yttrium-doped HfO<sub>2</sub>, monoclinic P21/c polymorph, 12.5% cation-site substitution, 3.12% of O sites vacant as compensation (film constrained in plane to the (001) net of the polar phase, biaxially strained by 0%, own lowest-energy orientation, alloy modeled by one Hf<sub>28</sub>Y<sub>4</sub>O<sub>62</sub> SQS) was studied in LDA (remark: not checked against measurements), where its ΔE vs. polar Pca21 film equals -14.6 meV per formula unit.

monoclinic (P21/c) HfO2 with N on 3.12% of the anion sites and compensating vacancies on 1.56% of the O sites (clamped to the polar phase's (111) plane at -2% biaxial strain, in its own lowest orientation, Hf32O61N2 cell) was studied in r2SCAN+rVV10 (remark: not checked against measurements; the monoclinic phase is strongly distorted), where its ΔE vs. polar Pca21 film equals 11.0 meV per formula unit.

Within r²SCAN, Hf<sub>0.5</sub>Zr<sub>0.5</sub>O<sub>2</sub> (polar orthorhombic Pca2₁) doped with Ga on 12.5% of the cation sublattice and charge-balanced by vacancies on 3.12% of O sites (film constrained in plane to the (111) net of the polar phase, biaxially strained by +2%, own lowest-energy orientation, alloy modeled by one Hf<sub>14</sub>Zr<sub>14</sub>Ga<sub>4</sub>O<sub>62</sub> SQS) (remark: not checked against measurements; the polar phase is strongly distorted; the best-oriented polar phase is strongly distorted) is found to have a ΔE vs. polar Pca21 film of -1.6 meV per formula unit.

Within LDA, HfO<sub>2</sub> (polar orthorhombic Pca2₁) doped with Al on 12.5% of the cation sublattice and charge-balanced by vacancies on 3.12% of O sites (film constrained in plane to the (001) net of the polar phase, biaxially strained by 0%, own lowest-energy orientation, alloy modeled by one Hf<sub>28</sub>Al<sub>4</sub>O<sub>62</sub> SQS) (remark: not checked against measurements; a more distorted form of the stress-free polar phase is lower) is found to have a ΔE vs. polar Pca21 film of 0.0 meV per formula unit.

HfO<sub>2</sub> in the orthorhombic Pbcn structure with 6.25% La on the cation sublattice and 1.56% charge-compensating vacancies on the O sublattice (film constrained in plane to the (001) net of the polar phase, biaxially strained by -1%, own lowest-energy orientation, alloy modeled by one Hf<sub>30</sub>La<sub>2</sub>O<sub>63</sub> SQS) was studied in r2SCAN+rVV10 (remark: not checked against measurements), where its ΔE vs. polar Pca21 film equals 68.0 meV per formula unit.

Within r²SCAN, Y:HfO<sub>2</sub> in the antipolar Pbca phase, 6.25 cation% Y, with compensating V_O on 1.56% of O sites (film constrained in plane to the (111) net of the polar phase, biaxially strained by -3%, own lowest-energy orientation, alloy modeled by one Hf<sub>30</sub>Y<sub>2</sub>O<sub>63</sub> SQS) (remark: not checked against measurements) is found to have a ΔE vs. polar Pca21 film of -13.8 meV per formula unit.

Within HSE06 on r2SCAN+rVV10 geometries, monoclinic (P21/c) Hf0.5Zr0.5O2 with Mg on 6.25% of the cation sites and compensating vacancies on 3.12% of the O sites (clamped to the polar phase's (001) plane at +2% biaxial strain, in its own lowest orientation, one quasi-random Hf15Zr15Mg2O62 cell) (remark: not checked against measurements) is found to have a ΔE vs. polar Pca21 film of -94.7 meV per formula unit.

orthorhombic ZrO<sub>2</sub> (space group Pbca, antipolar) (epitaxially strained to the (011) plane of the polar phase at +3% biaxial strain, in its own lowest-energy orientation) was studied in HSE06 on r2SCAN+rVV10 geometries (remark: not checked against measurements), where its ΔE vs. polar Pca21 film equals 23.2 meV per formula unit.

HfO<sub>2</sub> (polar orthorhombic Pca2₁) doped with La on 12.5% of the cation sublattice and charge-balanced by vacancies on 3.12% of O sites (film constrained in plane to the (111) net of the polar phase, biaxially strained by 0%, own lowest-energy orientation, alloy modeled by one Hf<sub>28</sub>La<sub>4</sub>O<sub>62</sub> SQS) was studied in PBEsol (remark: not checked against measurements), where its ΔE vs. polar Pca21 film equals -0.1 meV per formula unit.

calcium-doped HfO<sub>2</sub>, monoclinic P21/c polymorph, 6.25% cation-site substitution, 3.12% of O sites vacant as compensation (film constrained in plane to the (001) net of the polar phase, biaxially strained by -2%, own lowest-energy orientation, alloy modeled by one Hf<sub>30</sub>Ca<sub>2</sub>O<sub>62</sub> SQS) was studied in r2SCAN+rVV10 (remark: not checked against measurements), where its ΔE vs. polar Pca21 film equals -10.0 meV per formula unit.

polar orthorhombic (Pca21) ZrO2 with Ga on 6.25% of the cation sites and compensating vacancies on 1.56% of the O sites (clamped to the polar phase's (001) plane at -1% biaxial strain, in its own lowest orientation, one quasi-random Zr30Ga2O63 cell) was studied in r2SCAN+rVV10 (remark: not checked against measurements), where its ΔE vs. polar Pca21 film equals 0.0 meV per formula unit.

Sc:HfO<sub>2</sub> in the antipolar Pbca phase, 6.25 cation% Sc, with compensating V_O on 1.56% of O sites (film constrained in plane to the (001) net of the polar phase, biaxially strained by +2%, own lowest-energy orientation, alloy modeled by one Hf<sub>30</sub>Sc<sub>2</sub>O<sub>63</sub> SQS) was studied in r2SCAN+rVV10 (remark: not checked against measurements), where its ΔE vs. polar Pca21 film equals -26.7 meV per formula unit.

antipolar orthorhombic (Pbca) HfO2 with Sn on 6.25% of the cation sites (clamped to the polar phase's (111) plane at 0% biaxial strain, in its own lowest orientation, one quasi-random Hf30Sn2O64 cell) was studied in r2SCAN+rVV10 (remark: not checked against measurements), where its ΔE vs. polar Pca21 film equals -17.6 meV per formula unit.

tetragonal (P42/nmc) ZrO2 with Zn on 3.12% of the cation sites and compensating vacancies on 1.56% of the O sites (clamped to the polar phase's (001) plane at 0% biaxial strain, in its own lowest orientation, one quasi-random Zr31ZnO63 cell) was studied in r²SCAN (remark: the same calculation in r2SCAN+rVV10 missed its lab check), where its ΔE vs. polar Pca21 film equals 21.0 meV per formula unit.

HfO<sub>2</sub> in the antipolar Pbca structure, dual-substituted on the cation sublattice with 6.25% La and 6.25% Ta (film constrained in plane to the (001) net of the polar phase, biaxially strained by -2%, own lowest-energy orientation, alloy modeled by one Hf<sub>28</sub>La<sub>2</sub>Ta<sub>2</sub>O<sub>64</sub> SQS) was studied in r2SCAN+rVV10 (remark: not checked against measurements), where its ΔE vs. polar Pca21 film equals -48.4 meV per formula unit.

monoclinic Hf<sub>0.5</sub>Zr<sub>0.5</sub>O<sub>2</sub> (P21/c) with uncompensated O vacancies on 1.56% of O sites (film constrained in plane to the (001) net of the polar phase, biaxially strained by 0%, own lowest-energy orientation, alloy modeled by one Hf<sub>16</sub>Zr<sub>16</sub>O<sub>63</sub> SQS) was studied in r²SCAN (remark: not checked against measurements), where its ΔE vs. polar Pca21 film equals -42.9 meV per formula unit.

lutetium-doped HfO<sub>2</sub>, monoclinic P21/c polymorph, 6.25% cation-site substitution, 1.56% of O sites vacant as compensation (film constrained in plane to the (001) net of the polar phase, biaxially strained by -2%, own lowest-energy orientation, alloy modeled by one Hf<sub>30</sub>Lu<sub>2</sub>O<sub>63</sub> SQS) was studied in LDA (remark: not checked against measurements), where its ΔE vs. polar Pca21 film equals -31.0 meV per formula unit.

Sn-doped polar orthorhombic Hf<sub>0.5</sub>Zr<sub>0.5</sub>O<sub>2</sub> (Pca2₁) with Sn on 6.25% of cation sites (film constrained in plane to the (001) net of the polar phase, biaxially strained by 0%, own lowest-energy orientation, alloy modeled by one Hf<sub>15</sub>Zr<sub>15</sub>Sn<sub>2</sub>O<sub>64</sub> SQS) was studied in PBEsol (remark: not checked against measurements), where its ΔE vs. polar Pca21 film equals 0.0 meV per formula unit.

Within HSE06 on r2SCAN+rVV10 geometries, yttrium-doped Hf<sub>0.5</sub>Zr<sub>0.5</sub>O<sub>2</sub>, monoclinic P21/c polymorph, 12.5% cation-site substitution, 3.12% of O sites vacant as compensation (film constrained in plane to the (001) net of the polar phase, biaxially strained by +2%, own lowest-energy orientation, alloy modeled by one Hf<sub>14</sub>Zr<sub>14</sub>Y<sub>4</sub>O<sub>62</sub> SQS) (remark: not checked against measurements) is found to have a ΔE vs. polar Pca21 film of -67.8 meV per formula unit.

Within r2SCAN+rVV10, ZrO<sub>2</sub> in the antipolar Pbca structure, dual-substituted on the cation sublattice with 6.25% Al and 6.25% Ta (film constrained in plane to the (001) net of the polar phase, biaxially strained by -2%, own lowest-energy orientation, alloy modeled by one Zr<sub>28</sub>Al<sub>2</sub>Ta<sub>2</sub>O<sub>64</sub> SQS) (remark: not checked against measurements) is found to have a ΔE vs. polar Pca21 film of -8.8 meV per formula unit.

P42/nmc tetragonal Hf<sub>0.5</sub>Zr<sub>0.5</sub>O<sub>2</sub>, Ca on 6.25% of cation sites, compensating O vacancies on 3.12% of O sites (film constrained in plane to the (111) net of the polar phase, biaxially strained by -2%, own lowest-energy orientation, alloy modeled by one Hf<sub>15</sub>Zr<sub>15</sub>Ca<sub>2</sub>O<sub>62</sub> SQS) was studied in HSE06 on r2SCAN+rVV10 geometries (remark: the same calculation in r2SCAN+rVV10 missed its lab check; the tetragonal cell is distorted, and is tetragonal only on average), where its ΔE vs. polar Pca21 film equals -44.1 meV per formula unit.

antipolar orthorhombic (Pbca) Hf0.5Zr0.5O2 with La on 12.5% of the cation sites and compensating vacancies on 3.12% of the O sites (clamped to the polar phase's (111) plane at 0% biaxial strain, in its own lowest orientation, one quasi-random Hf14Zr14La4O62 cell) was studied in HSE06 on r2SCAN+rVV10 geometries (remark: not checked against measurements), where its ΔE vs. polar Pca21 film equals 4.3 meV per formula unit.

Within PBEsol, lutetium-doped Hf<sub>0.5</sub>Zr<sub>0.5</sub>O<sub>2</sub>, monoclinic P21/c polymorph, 6.25% cation-site substitution, 1.56% of O sites vacant as compensation (film constrained in plane to the (111) net of the polar phase, biaxially strained by 0%, own lowest-energy orientation, alloy modeled by one Hf<sub>15</sub>Zr<sub>15</sub>Lu<sub>2</sub>O<sub>63</sub> SQS) (remark: not checked against measurements; the monoclinic phase is strongly distorted) is found to have a ΔE vs. polar Pca21 film of 32.8 meV per formula unit.

Within r²SCAN, orthorhombic Hf<sub>0.5</sub>Zr<sub>0.5</sub>O<sub>2</sub> (space group Pbca, antipolar) (film constrained in plane to the (011) net of the polar phase, biaxially strained by +3%, own lowest-energy orientation, alloy modeled by one Hf<sub>16</sub>Zr<sub>16</sub>O<sub>64</sub> SQS) (remark: not checked against measurements) is found to have a ΔE vs. polar Pca21 film of 14.1 meV per formula unit.

Within HSE06 on r2SCAN+rVV10 geometries, Sr:Hf<sub>0.5</sub>Zr<sub>0.5</sub>O<sub>2</sub> in the antipolar Pbca phase, 3.12 cation% Sr, with compensating V_O on 1.56% of O sites (film constrained in plane to the (001) net of the polar phase, biaxially strained by -2%, own lowest-energy orientation, alloy modeled by one Zr<sub>16</sub>Hf<sub>15</sub>SrO<sub>63</sub> SQS) (remark: not checked against measurements) is found to have a ΔE vs. polar Pca21 film of -45.3 meV per formula unit.